We ran SOGGA on Sc2SbTe (R-3m) (on the lattice of Sc2SbSe) and found that its ρ<sub>0λ</sub> within the basal plane is 14.26 10⁻¹⁶ Ω m² and its ρλ along the c-axis is 14.98 10⁻¹⁶ Ω m².
We ran PBEsol on Y<sub>3</sub>Au<sub>2</sub>Ga (P4/mmm) and found that its ρ<sub>0λ</sub> within the basal plane is 15.92 10⁻¹⁶ Ω m², its ρλ along the c-axis is 18.90 10⁻¹⁶ Ω m², its Poisson's ratio (Hill) is 0.322, its longitudinal wave velocity of the polycrystalline aggregate is 3.834 km s⁻¹, its isotropic aggregate V<sub>S</sub> is 1.966 km s⁻¹ and its Debye temperature from elastic constants is 233.0 K.
When Ca<sub>2</sub>Sn<sub>2</sub>SiP (P4mm) is calculated with PBEsol, the ρ<sub>0λ</sub> within the basal plane is 19.39 10⁻¹⁶ Ω m², the ρλ along the c-axis is 41.35 10⁻¹⁶ Ω m², the Poisson's ratio (Hill) is 0.265, the longitudinal wave velocity of the polycrystalline aggregate is 4.305 km s⁻¹, the isotropic aggregate V<sub>S</sub> is 2.433 km s⁻¹ and the Debye temperature from elastic constants is 273.4 K.
When hcp elemental gallium (P6<sub>3</sub>/mmc) is calculated with r2SCAN, the ρ<sub>0λ</sub> within the basal plane is 5.074 10⁻¹⁶ Ω m² and the ρλ along the c-axis is 5.182 10⁻¹⁶ Ω m².
We ran r2SCAN on TiRuAu<sub>2</sub> (P4/mmm) and found that its ρ<sub>0λ</sub> within the basal plane is 52.17 10⁻¹⁶ Ω m² and its ρλ along the c-axis is 33.24 10⁻¹⁶ Ω m².
We ran PBEsol on TaNiGe (P6<sub>3</sub>mc) and found that its ρ<sub>0λ</sub> within the basal plane is 73.96 10⁻¹⁶ Ω m², its ρλ along the c-axis is 9.132 10⁻¹⁶ Ω m², its Poisson's ratio (Hill) is 0.287, its longitudinal wave velocity of the polycrystalline aggregate is 5.048 km s⁻¹, its isotropic aggregate V<sub>S</sub> is 2.759 km s⁻¹ and its Debye temperature from elastic constants is 379.1 K.
When ZrAgAl2 (P4/mmm) is calculated with r2SCAN, the ρ<sub>0λ</sub> within the basal plane is 19.44 10⁻¹⁶ Ω m² and the ρλ along the c-axis is 10.85 10⁻¹⁶ Ω m².
When Ti2Re (P-3m1) is calculated with r2SCAN, the ρ<sub>0λ</sub> within the basal plane is 16.02 10⁻¹⁶ Ω m² and the ρλ along the c-axis is 5.959 10⁻¹⁶ Ω m².
When MoPt (P4/mmm) is calculated with r2SCAN, the ρ<sub>0λ</sub> within the basal plane is 6.235 10⁻¹⁶ Ω m² and the ρλ along the c-axis is 9.171 10⁻¹⁶ Ω m².
We ran PBEsol on Ba<sub>2</sub>AuCu (P4/mmm) and found that its ρ<sub>0λ</sub> within the basal plane is 10.98 10⁻¹⁶ Ω m², its ρλ along the c-axis is 11.77 10⁻¹⁶ Ω m², its Poisson's ratio (Hill) is 0.307, its longitudinal wave velocity of the polycrystalline aggregate is 2.612 km s⁻¹, its isotropic aggregate V<sub>S</sub> is 1.377 km s⁻¹ and its Debye temperature from elastic constants is 148.8 K.
We ran r2SCAN on Hf<sub>2</sub>BSe (R3m) and found that its ρ<sub>0λ</sub> within the basal plane is 13.34 10⁻¹⁶ Ω m² and its ρλ along the c-axis is 47.06 10⁻¹⁶ Ω m².
When Ta<sub>2</sub>CuCS<sub>2</sub> (P3m1) is calculated with PBEsol, the ρ<sub>0λ</sub> within the basal plane is 13.66 10⁻¹⁶ Ω m², the ρλ along the c-axis is 82.16 10⁻¹⁶ Ω m², the Poisson's ratio (Hill) is 0.308, the longitudinal wave velocity of the polycrystalline aggregate is 5.393 km s⁻¹, the isotropic aggregate V<sub>S</sub> is 2.840 km s⁻¹ and the Debye temperature from elastic constants is 390.2 K.
We ran r2SCAN on V<sub>2</sub>In (I4/mmm) (under uniaxial strain of +3% in the [001] direction) and found that its ρ<sub>0λ</sub> within the basal plane is 8.996 10⁻¹⁶ Ω m², its ρλ along the c-axis is 54.76 10⁻¹⁶ Ω m², its strain energy per atom is 6.747 meV atom⁻¹ and its σ (uniaxial, tension positive) is 4.543 GPa.
We ran PBEsol on VTaC (R3m) and found that its ρ<sub>0λ</sub> within the basal plane is 12.62 10⁻¹⁶ Ω m² and its ρλ along the c-axis is 10.52 10⁻¹⁶ Ω m².
We ran r2SCAN on InZn (I4<sub>1</sub>/amd) (keeping the InSn lattice) and found that its ρ<sub>0λ</sub> within the basal plane is 7.909 10⁻¹⁶ Ω m² and its ρλ along the c-axis is 9.841 10⁻¹⁶ Ω m².
We ran PBEsol on Au<sub>2</sub>Pd<sub>3</sub>In (P-6m2) and found that its ρ<sub>0λ</sub> within the basal plane is 6.586 10⁻¹⁶ Ω m², its ρλ along the c-axis is 13.77 10⁻¹⁶ Ω m², its Poisson's ratio (Hill) is 0.423, its longitudinal wave velocity of the polycrystalline aggregate is 3.592 km s⁻¹, its isotropic aggregate V<sub>S</sub> is 1.313 km s⁻¹ and its Debye temperature from elastic constants is 174.0 K.
We ran PBEsol on PdGaO<sub>2</sub> (R-3m) and found that its ρ<sub>0λ</sub> within the basal plane is 16.59 10⁻¹⁶ Ω m², its ρλ along the c-axis is 299.7 10⁻¹⁶ Ω m², its Poisson's ratio (Hill) is 0.320, its longitudinal wave velocity of the polycrystalline aggregate is 6.131 km s⁻¹, its isotropic aggregate V<sub>S</sub> is 3.156 km s⁻¹ and its Debye temperature from elastic constants is 470.1 K.
We ran r2SCAN on BaZn2Al (R-3m) and found that its ρ<sub>0λ</sub> within the basal plane is 11.44 10⁻¹⁶ Ω m² and its ρλ along the c-axis is 24.70 10⁻¹⁶ Ω m².
When ScPt<sub>2</sub>Zn (I4/mmm) is calculated with r2SCAN, the ρ<sub>0λ</sub> within the basal plane is 31.11 10⁻¹⁶ Ω m² and the ρλ along the c-axis is 6.371 10⁻¹⁶ Ω m².
When TaHfVN<sub>3</sub> (P-6) is calculated with PBEsol, the ρ<sub>0λ</sub> within the basal plane is 25.64 10⁻¹⁶ Ω m², the ρλ along the c-axis is 13.30 10⁻¹⁶ Ω m², the Poisson's ratio (Hill) is 0.264, the longitudinal wave velocity of the polycrystalline aggregate is 6.483 km s⁻¹, the isotropic aggregate V<sub>S</sub> is 3.672 km s⁻¹ and the Debye temperature from elastic constants is 550.2 K.
We ran PBEsol on TaCu (P4/mmm) and found that its ρ<sub>0λ</sub> within the basal plane is 4.713 10⁻¹⁶ Ω m² and its ρλ along the c-axis is 13.54 10⁻¹⁶ Ω m².
We ran PBEsol on Ti<sub>4</sub>RuCu (P4/mmm) and found that its ρ<sub>0λ</sub> within the basal plane is 9.954 10⁻¹⁶ Ω m², its ρλ along the c-axis is 30.09 10⁻¹⁶ Ω m², its Poisson's ratio (Hill) is 0.291, its longitudinal wave velocity of the polycrystalline aggregate is 6.181 km s⁻¹, its isotropic aggregate V<sub>S</sub> is 3.358 km s⁻¹ and its Debye temperature from elastic constants is 453.4 K.
We ran PBEsol on YPt<sub>2</sub>Al<sub>3</sub> (P6/mmm) and found that its ρ<sub>0λ</sub> within the basal plane is 13.03 10⁻¹⁶ Ω m², its ρλ along the c-axis is 13.78 10⁻¹⁶ Ω m², its Poisson's ratio (Hill) is 0.272, its longitudinal wave velocity of the polycrystalline aggregate is 5.189 km s⁻¹, its isotropic aggregate V<sub>S</sub> is 2.905 km s⁻¹ and its Debye temperature from elastic constants is 372.8 K.
We ran PBEsol on SrPdCuZn (R3m) and found that its ρ<sub>0λ</sub> within the basal plane is 10.47 10⁻¹⁶ Ω m², its Poisson's ratio (Hill) is 0.304, its longitudinal wave velocity of the polycrystalline aggregate is 3.778 km s⁻¹, its isotropic aggregate V<sub>S</sub> is 2.006 km s⁻¹ and its Debye temperature from elastic constants is 242.5 K.